First-principles data

With TM, we obtain for TaNb3VN5 [#156] an average volume per atom of 10.4 Å3/atom.
Calculations on InGaAlSb3 [#20] with r²SCAN+D4 (remark: doubtful: it includes the strain energy of another functional's geometry) yield a formation energy of -0.22 eV per atom.
With RPA@r²SCAN, we obtain for rock-salt CaTe [#225] (at 1.5 GPa) an enthalpy per atom referenced to the NiAs-type polymorph of -42.91 meV atom⁻¹.
With MACE-MPA-0 (machine-learned potential), we obtain for Na2BaO2 [#164] a G_Hill of 31.29 GPa, an E_Hill of 77.92 GPa, a C11 of 90.04 GPa, a C12 of 27.86 GPa, a C13 of 34.72 GPa and a C33 of 84.21 GPa.
Calculations on TiNbVW [F-43m] (+1.5% biaxial strain in the (001) plane, other dimensions held) with DFT-r2SCAN yield an average nearest-neighbour interatomic distance of 2.771 angstrom, a minimum first-shell coordination distance d_min of V of 2.771 angstrom and a distance from V to its farthest first-shell neighbor of 2.771 angstrom.
Calculations on Pb4Mg3Se2Te5 [#160] with DFT-r2SCAN yield a hole effective mass (harmonic mean over directions) of 0.962 m₀.
Calculations on Mg6In2N [#225] with PET-OMat-S (machine-learned potential) yield a speed of sound (longitudinal, polycrystalline) of 4.611 km s⁻¹, a polycrystalline shear wave velocity of 2.443 km s⁻¹ and a Debye temperature from elastic constants of 301.1 K.
Calculations on TaNi2 [#71] with PET-OMAD-S (machine-learned potential) yield a lowest q = 0 optical phonon frequency ν_opt (minus sign if imaginary) of 169.3 cm^-1.